## gas-phase reaction NiI2 → NiI + I
ωB97M-V//PBE0-D3(BJ) results
remark: not checked against measurements; spin-orbit coupling is treated only roughly
reaction enthalpy at 298 K: 210.0 kJ/mol

## 5-atom tantalum cluster on the (0001) surface of ruthenium, most stable three-dimensional or standing geometry
r2SCAN+rVV10 results
remark: the program warned about an electronic state
minimum Ta–Ta distance within the cluster: 2.66 Å
nearest-neighbor distance to a surface Ru atom: 2.47 Å
Q_Bader of the cluster: 2.74 e
net Hirshfeld spin moment of the cluster: 0.5 μ_B
E_adh, frozen free-cluster reference (positive = bound): 20.16 eV

## 2×1-reconstructed Si(100) with both atoms of each dimer terminated by one Cl apiece, reaction Cl* + SiH4 → H* + SiH3Cl, 10 Pa gas pressure, 1.18 nm² cell
transition-state theory on r2SCAN+rVV10 results
remark: this method missed its lab check on sticking probabilities
Arrhenius parameter Ea for the rate constant from the adsorbed state at 250 °C: 1.55 eV
log₁₀ of the Arrhenius prefactor for the surface reaction starting from the adsorbed state, in s⁻¹, at 250 °C: 10.5
log10 k_fwd (k_fwd in s⁻¹, adsorbed reactant) at 250 °C: -4.5
base-10 logarithm of the reverse rate coefficient in s⁻¹ at 250 °C: -0.5
log10 of the reactive sticking probability at 250 °C: -17.3

## fluorinated bixbyite Y2O3(111) at a bridging F coverage of 3.1 nm⁻², etch step *YF2 + HCl(g) → *YF2-Cl + H (on 1 O) (HCl splitting its H-Cl bond), simulation box with 1.94 nm² in-plane area
r2SCAN+rVV10 results
remark: not checked against measurements
adsorption energy E_ads before reaction (negative = exothermic): -0.42 eV
reaction energy from separated reactants to product: -1.80 eV

## bare Ir(111), O atom (in H2O; bonded to 2 H, and to Ir of the surface; donating an H bond to O) of reacted H2O2 (split into H2O (on Ir) and O (on Ir)), coverage 0.98 per nm²
r2SCAN ΔSCF on r2SCAN+rVV10 geometries results
remark: other products may be lower
O 1s core-level binding energy relative to EF (calibrated against one experimental peak): 533.23 eV

## gas-phase reaction Y(nPr)Cl2 → YCl2 + nPr
r2SCAN-D4//PBE0-D3(BJ) results
remark: not checked against measurements
DH_298 (bond dissociation enthalpy): 262.1 kJ/mol

## β′-ZnAu
HSE06 results
remark: not checked against measurements; the lattice has imaginary phonons at 295 K in one or more functionals
ballistic conductance per unit area across the (001) plane: 0.904 ×10¹⁵ S/m²
ballistic conductance per unit area across the (110) plane: 0.888 ×10¹⁵ S/m²
ballistic conductance per unit area across the (111) plane: 0.928 ×10¹⁵ S/m²
average Sharvin conductance per unit area over all plane orientations: 0.902 ×10¹⁵ S/m²

## a-InGaO (In:Ga = 1:5), Ga atom (neighbours O at 1.83, 1.86, 2.02 and 2.10 Å; nearest metal Ga at 2.97 Å; 3.67 Å from the defect) at an O vacancy (charge +1; the missing O was bonded to 3 Ga; nearest metals Ga at 1.8 Å, Ga at 1.8 Å, Ga at 2.0 Å, Ga at 3.3 Å and Ga at 3.5 Å)
LAK on r2SCAN geometries results
remark: not checked against measurements; a learned potential made the glass; the isotropic part lacks core polarization; this form is never the stable one in HSE06
a_iso for ⁶⁹Ga: 178 MHz
principal hyperfine parameter Aii(⁶⁹Ga), smallest by absolute value: 173 MHz
principal value of A(⁶⁹Ga) with the second-largest magnitude: 173 MHz
largest-magnitude principal value of the ⁶⁹Ga hyperfine tensor: 189 MHz

## zinc-blende InP, W in an interstitial position (W_i), Δμi = 0 for all elements, relative to the elemental phases
HSE06 results
remark: a lower state may be missing; a hybrid suits this metal reservoir poorly; not checked against measurements
defect formation energy at mid-gap: 4.90 eV
defect charge state q (EF at midgap): 2 e
formation energy at the VBM for charge state +4: 2.89 eV
formation energy at the VBM for charge state +3: 3.08 eV
formation energy at the VBM for charge state +2: 3.48 eV
formation energy at the VBM for charge state +1: 4.37 eV

## the reaction Rh(hfac)* + O* → Rh* + CF3C(O)2CHC(CF3)O* on Rh(111), hfac: hexafluoroacetylacetonate
rev-vdW-DF2 results
remark: this method puts whole depositions too far uphill
ΔE of reaction with adsorbates at infinite separation: 0.90 eV

## Sr + Pd system (two neutral atoms in free space), lowest-energy state found, classical scattering from the repulsive branch, as a function of c.m. collision energy
scalar-relativistic Hartree-Fock results
remark: not checked against measurements
σMT(E = 100 eV): 4.67 Å²
σMT(E = 300 eV): 3.04 Å²
σMT(E = 1000 eV): 1.75 Å²
σMT(E = 3000 eV): 0.915 Å²

## pseudomorphic Re on Ti(0001)
r2SCAN+rVV10 results
remark: this method missed its lab check on wetting; the slab's magnetism may be an artefact
energy per atom to add ML 1, referenced to strain-free bulk metal (negative if wetting): 0.39 eV
layer 2 addition energy per atom, relative to the equilibrium bulk metal: 0.32 eV
layer 3 addition energy per atom, relative to the equilibrium bulk metal: 0.30 eV
first-monolayer wetting energy per unit area relative to the bulk metal (negative = wetting): 0.83 J m-2
energy released per atom on forming the first monolayer from free gas-phase atoms (positive if exothermic): 7.57 eV
energy per atom to bury the first monolayer beneath the top substrate layer: -0.71 eV